First-principles data

DD-r²SCAN gives the vacancy–O complex (V_C–O_C) in beta-carborundum (energetically preferred configuration in each charge state) (remark: not checked against measurements) a relaxation volume ΔV_rel of the +1 charge state, Fermi energy at the valence band edge of -2.4 Å3, a defect relaxation volume in charge state +1 at EF = E_CBM of -2.7 Å3, a minimum dE_f/dε over defect orientations for biaxial tensile strain in the (001) plane, q = +1, EF at the VBM of 8 meV/%, a max. slope of formation energy vs. (001) biaxial tensile strain across orientational variants of the defect, q = +1, EF = VBM of 67 meV/%, a rate of change of the formation energy with uniaxial-stress tensile strain along [110], q = +1, Fermi energy at the valence band edge, lowest value over orientations of -112 meV/% and a max. dE_f/dε over orientations (uniaxial stress ∥ [110], tensile ε > 0, q = +1, EF = E_VBM) of 184 meV/%. DFT-r2SCAN predicts that Ag incorporated on the Al sublattice in alpha-aluminum(III) oxide (energetically preferred configuration in each charge state) (remark: not checked against measurements) has a relaxation volume ΔV_rel of the -2 charge state, Fermi energy at the valence band edge of 15.0 Å3, a defect relaxation volume in charge state -2 at EF = E_CBM of -0.9 Å3, a ∂E^f/∂ε_biax, (001) plane, tensile ε > 0, q = -2, EF = VBM of -615 meV/% and a formation energy strain slope, uniaxial tension ∥ [100], q = -2, EF − E_VBM = 0 of -217 meV/%. DFT-PBEsol gives P on a lattice site in bcc elemental iron [Im-3m] (remark: the same calculation in RPBE missed its lab check) a defect relaxation volume of -1.2 Å3, a slope of the defect formation energy versus biaxial strain in the (110) plane (tensile positive) of 20 meV/% and a dE_f/dε (uniaxial stress ∥ [100], tensile ε > 0) of 5 meV/%. RPBE predicts that Re on Co's site in B20 CoSi [P213] (remark: not checked against measurements) has a defect relaxation volume of 8.5 Å3, a local magnetic moment on the solute atom of 0.0 Bohr magnetons, a change in total magnetic moment due to the defect of 0.0 Bohr magnetons, a slope of the defect formation energy versus biaxial strain in the (001) plane (tensile positive) of -133 meV/% and a dE_f/dε (uniaxial stress ∥ [100], tensile ε > 0) of -48 meV/%. DFT-r2SCAN gives Ni on a lattice site in elemental ruthenium (Ru) (remark: the same calculation in PBEsol missed its lab check) a defect relaxation volume of -2.4 Å3, a slope of the defect formation energy versus biaxial strain in the (001) plane (tensile positive) of 75 meV/% and a dE_f/dε (uniaxial stress ∥ [100], tensile ε > 0) of 28 meV/%. DFT-HSE06 predicts that interstitial H in bixbyite In2O3 [Ia-3] (in its lowest form at each charge) (remark: not checked against measurements) has a relaxation volume ΔV_rel of the +1 charge state, Fermi energy at the valence band edge of 3.6 Å3, a defect relaxation volume in charge state +1 at EF = E_CBM of 9.6 Å3, a minimum dE_f/dε over defect orientations for biaxial tensile strain in the (001) plane, q = +1, EF at the VBM of -55 meV/%, a max. slope of formation energy vs. (001) biaxial tensile strain across orientational variants of the defect, q = +1, EF = VBM of -12 meV/%, a rate of change of the formation energy with uniaxial-stress tensile strain along [110], q = +1, Fermi energy at the valence band edge, lowest value over orientations of -21 meV/% and a max. dE_f/dε over orientations (uniaxial stress ∥ [110], tensile ε > 0, q = +1, EF = E_VBM) of 0 meV/%. DFT-HSE06 gives the F–N complex (F_i–N_Ge) in germanium (Ge) (energetically preferred configuration in each charge state) a V_rel (q = 0) of -7.7 Å3, a minimum dE_f/dε over defect orientations for biaxial tensile strain in the (001) plane, charge state 0 of 36 meV/%, a biaxial strain coefficient of the defect formation energy ((001) plane, tensile positive), highest value over all orientations, charge state 0 of 65 meV/%, a dE_f/dε for uniaxial stress ∥ [110] (ε > 0 in tension, q = 0, min. over orientations) of -73 meV/% and a strain sensitivity of the defect formation energy under [110] uniaxial tensile stress, signed maximum over orientations (q = 0) of 108 meV/%. DFT-HSE06 gives Y incorporated on the La sublattice in hexagonal lanthanum sesquioxide (energetically preferred configuration in each charge state) (remark: not checked against measurements) a V_rel (q = 0) of -7.0 Å3, a rate of change of formation energy with (001) in-plane biaxial tensile strain at charge 0 of 74 meV/% and a slope of defect formation energy vs. axial tensile strain, uniaxial stress in the [100] direction, q = 0 of 13 meV/%. DFT-r2SCAN predicts that antisite Al on the Au sublattice in gold dialuminide (AuAl2) [Fm-3m] has a relaxation volume in a 96-site supercell of 2.8 Å3 and a net atomic charge of antisite Al from Bader analysis of -1.59 e. DFT-HSE06 gives the C interstitial in magnesium monoxide (MgO) (at the energy minimum of the migration path) (remark: not checked against measurements) a relaxation volume ΔV_rel of the +4 charge state, Fermi energy at the valence band edge of 26.1 Å3 and a defect relaxation volume in charge state +4 at EF = E_CBM of 67.5 Å3. DFT-HSE06 predicts that N on O's site in HfO2 [Pca21] (in its lowest form at each charge) (remark: not checked against measurements) has a relaxation volume ΔV_rel of the -1 charge state, Fermi energy at the valence band edge of 2.7 Å3, a defect relaxation volume in charge state -1 at EF = E_CBM of 1.3 Å3, a ∂E^f/∂ε_biax, (001) plane, tensile ε > 0, q = -1, EF = VBM of -33 meV/% and a formation energy strain slope, uniaxial tension ∥ [100], q = -1, EF − E_VBM = 0 of 15 meV/%. DFT-r2SCAN predicts that Ta on Si's site in Ta2Si [I4/mcm] has a relaxation volume in a 96-site supercell of 10.1 Å3 and a net atomic charge of antisite Ta from Bader analysis of -0.57 e. RPBE predicts that interstitial O in rock-salt ZrN [Fm-3m] (in the lowest form on its migration path) (remark: not checked against measurements) has a defect relaxation volume of 11.8 Å3. DFT-PBEsol gives Ge on Ga's site next to a vacancy of Ga in wurtzite GaN [P63mc] (in the lowest form on its migration path) (remark: a rival form or path lies close; not checked against measurements) a relaxation volume ΔV_rel of the -2 charge state, Fermi energy at the valence band edge of 1.3 Å3 and a defect relaxation volume in charge state -2 at EF = E_CBM of -9.9 Å3. DFT-r2SCAN predicts that the F–Li complex (F_i–Li_Zn) in indium gallium zinc oxide (InGaZnO4) [P2/m] (ordered cation arrangement, most stable geometry at each charge q) (remark: not checked against measurements) has a relaxation volume ΔV_rel of the -1 charge state, Fermi energy at the valence band edge of 5.5 Å3 and a defect relaxation volume in charge state -1 at EF = E_CBM of 2.3 Å3. DFT-PBEsol gives a Ni monovacancy in B2 nickel monoaluminide [Pm-3m] (remark: not checked against measurements) a defect relaxation volume of -3.1 Å3, a slope of the defect formation energy versus biaxial strain in the (001) plane (tensile positive) of 23 meV/% and a dE_f/dε (uniaxial stress ∥ [100], tensile ε > 0) of 7 meV/%.